Formula  Case  Theory  Remark  Result
amorphous InGaZnO4  In atom (bonded to 6 O; to 5 O without the defect; 2.65 Å from the defect) at interstitial H (charge +1; as a hydroxyl; nearest metals In at 2.6 Å, In at 2.7 Å, Ga at 3.0 Å, Ga at 3.0 Å and Zn at 3.4 Å)  r2SCAN meta-GGA  such values missed their lab check, which had only other elements; a learned potential made the glass  ¹¹⁵In nuclear quadrupole coupling constant (C_Q) 339 MHz; quadrupolar asymmetry parameter η_Q 0.86
amorphous In-Ga-Zn oxide (In:Ga:Zn = 2:1:2)  In atom (bonded to 5 O at 2.04 to 2.36 Å), defect-free, quenched sample 3  r2SCAN with semicore states  such values missed their lab check, which had only other elements; a learned potential made the glass  ¹¹⁵In nuclear quadrupole coupling constant (C_Q) -206 MHz
amorphous In-Ga-Zn oxide (In:Ga:Zn = 2:1:3)  In atom (bonded to 5 O at 2.07 to 2.20 Å) (the lower in coupling of 2 such), defect-free, quenched sample 2  LAK on r2SCAN geometries  such values missed their lab check, which had only other elements; a learned potential made the glass  ¹¹⁵In nuclear quadrupole coupling constant (C_Q) -82 MHz
non-crystalline In2O3  In atom (bonded to 7 O; 3.59 Å from the defect) at an O vacancy (charge 0; the missing O was bonded to 3 In; nearest metals In at 1.5 Å, In at 1.8 Å, In at 3.0 Å, In at 3.6 Å and In at 3.7 Å)  HSE06 on r2SCAN geometries  such values missed their lab check, which had only other elements; a learned potential made the glass  ¹¹⁵In nuclear quadrupole coupling constant (C_Q) -122 MHz
indium zinc oxide (amorphous, 1 In per 3 Zn)  In atom (bonded to 5 O at 2.00 to 2.25 Å), defect-free, quenched sample 2  HSE06 on r2SCAN geometries  such values missed their lab check, which had only other elements; a learned potential made the glass  ¹¹⁵In nuclear quadrupole coupling constant (C_Q) -332 MHz
indium gallium oxide (amorphous, 1 In per 1 Ga)  In atom (bonded to 5 O; 3.87 Å from the defect) at an O vacancy holding one H (charge -1; as H on metal; the missing O was bonded to 4 In; nearest metals In at 2.1 Å, In at 2.3 Å, In at 2.3 Å, In at 2.6 Å and Ga at 3.1 Å)  HSE06 on r2SCAN geometries  such values missed their lab check, which had only other elements; a learned potential made the glass; it may ionize in a larger cell; metals trap two of the electrons, and in HSE06 such forms are almost never as stable as charge +1  ¹¹⁵In nuclear quadrupole coupling constant (C_Q) -131 MHz
indium gallium oxide (amorphous, 3 In per 1 Ga)  In atom (bonded to 6 O; 2.59 Å from the defect) at interstitial H (charge -1; as a hydroxyl; nearest metals Ga at 2.5 Å, Ga at 2.5 Å, In at 2.5 Å, In at 2.6 Å and In at 2.7 Å)  LAK on r2SCAN geometries  such values missed their lab check, which had only other elements; a learned potential made the glass; metals trap two of the electrons, and in HSE06 such forms are almost never as stable as charge +1  ¹¹⁵In nuclear quadrupole coupling constant (C_Q) -197 MHz
amorphous 10:1:1 indium-gallium-zinc oxide  In atom (with a share of the trapped electrons; neighbours O at 2.16, 2.24, 2.26 and 2.28 Å; nearest metal In at 2.76 Å; 5.26 Å from the defect) at interstitial H (charge -1; as a hydroxyl; nearest metals Zn at 2.5 Å, In at 2.6 Å, In at 2.6 Å, In at 3.0 Å and In at 3.3 Å)  r2SCAN meta-GGA  such values missed their lab check, which had only other elements; a learned potential made the glass; it may ionize in a larger cell; metals trap two of the electrons, and in HSE06 such forms are almost never as stable as charge +1; the sign means little, as η is near 1  ¹¹⁵In nuclear quadrupole coupling constant (C_Q) -302 MHz; quadrupolar asymmetry parameter η_Q 0.92
amorphous 2:1:1 indium-gallium-zinc oxide  In atom (neighbours O at 2.12, 2.14, 2.15, 2.19 and 2.35 Å; H at 1.75 Å; nearest metal Ga at 2.97 Å; 1.75 Å from the defect) at interstitial H (charge -1; as H on metal; nearest metals In at 1.8 Å, In at 1.9 Å, Ga at 2.8 Å, In at 3.4 Å and Ga at 3.5 Å)  HSE06 on r2SCAN geometries  such values missed their lab check, which had only other elements; a learned potential made the glass; usually not the lowest form at this charge  ¹¹⁵In nuclear quadrupole coupling constant (C_Q) -226 MHz; quadrupolar asymmetry parameter η_Q 0.32
amorphous 5:1:3 indium-gallium-zinc oxide  In atom (neighbours O at 2.04, 2.11, 2.18 and 2.28 Å; H at 1.84 Å; nearest metal Zn at 3.28 Å; 1.84 Å from the defect) at an O vacancy holding one H (charge +1; as H on metal; the missing O was bonded to 2 In, 1 Ga and 1 Zn; nearest metals In at 2.0 Å, In at 2.2 Å, Zn at 2.5 Å, Ga at 2.8 Å and Zn at 3.6 Å)  LAK on r2SCAN geometries  such values missed their lab check, which had only other elements; a learned potential made the glass; the structure isn't a minimum in HSE06  ¹¹⁵In nuclear quadrupole coupling constant (C_Q) -202 MHz; quadrupolar asymmetry parameter η_Q 0.48
indium zinc oxide (amorphous, 2 In per 1 Zn)  In atom (bonded to 5 O; 3.74 Å from the defect) at an O vacancy holding two H (charge 0; as two H on metals; the missing O was bonded to 2 In and 2 Zn; nearest metals In at 2.1 Å, Zn at 2.2 Å, Zn at 2.3 Å, In at 2.3 Å and Zn at 3.3 Å)  LAK on r2SCAN geometries  such values missed their lab check, which had only other elements; a learned potential made the glass  ¹¹⁵In nuclear quadrupole coupling constant (C_Q) 201 MHz
amorphous In-Ga-Zn oxide (In:Ga:Zn = 4:2:3)  In atom (bonded to 6 O at 2.11 to 2.42 Å), defect-free, quenched sample 4  r2SCAN with semicore states  such values missed their lab check, which had only other elements; a learned potential made the glass  ¹¹⁵In nuclear quadrupole coupling constant (C_Q) 284 MHz
amorphous 2:3:1 indium-gallium-zinc oxide  In atom (bonded to 6 O; 3.54 Å from the defect) at an O vacancy (charge +2; the missing O was bonded to 1 In and 2 Ga; nearest metals Ga at 2.2 Å, In at 2.3 Å, Ga at 2.4 Å, Ga at 3.4 Å and Zn at 3.5 Å)  LAK on r2SCAN geometries  such values missed their lab check, which had only other elements; a learned potential made the glass  ¹¹⁵In nuclear quadrupole coupling constant (C_Q) -99 MHz
amorphous 4:1:1 indium-gallium-zinc oxide  In atom (bonded to 7 O at 2.17 to 2.63 Å), defect-free, quenched sample 4  r2SCAN with semicore states  such values missed their lab check, which had only other elements; a learned potential made the glass; the sign means little, as η is near 1  ¹¹⁵In nuclear quadrupole coupling constant (C_Q) -175 MHz
amorphous In-Zn oxide (In:Zn = 5:1)  In atom (bonded to 6 O; 3.54 Å from the defect) at an O vacancy holding two H (charge 0; as two H on metals; the missing O was bonded to 4 In and 1 Zn; nearest metals Zn at 1.7 Å, In at 2.4 Å, In at 2.6 Å, In at 2.7 Å and In at 2.7 Å)  LAK on r2SCAN geometries  such values missed their lab check, which had only other elements; a learned potential made the glass  ¹¹⁵In nuclear quadrupole coupling constant (C_Q) -213 MHz
indium zinc oxide (amorphous, 1 In per 1 Zn)  In atom (bonded to 6 O; 2.63 Å from the defect) at interstitial H (charge +1; as a hydroxyl; nearest metals In at 2.5 Å, In at 2.6 Å, In at 2.9 Å, In at 3.2 Å and Zn at 3.2 Å)  r2SCAN meta-GGA  such values missed their lab check, which had only other elements; a learned potential made the glass; includes a lasting rearrangement of the glass  ¹¹⁵In nuclear quadrupole coupling constant (C_Q) 98 MHz; quadrupolar asymmetry parameter η_Q 0.51
amorphous 3:1:1 indium-gallium-zinc oxide  In atom (with a share of the trapped electrons; neighbours O at 2.08, 2.26, 2.30 and 2.30 Å; nearest metal Zn at 2.89 Å; 1.92 Å from the defect) at an O vacancy (charge 0; the missing O was bonded to 2 In and 1 Zn; nearest metals In at 1.7 Å, Zn at 1.8 Å, In at 1.9 Å, In at 3.3 Å and Zn at 3.3 Å)  LAK on r2SCAN geometries  such values missed their lab check, which had only other elements; a learned potential made the glass; it may ionize in a larger cell; includes a lasting rearrangement of the glass  ¹¹⁵In nuclear quadrupole coupling constant (C_Q) -370 MHz; quadrupolar asymmetry parameter η_Q 0.51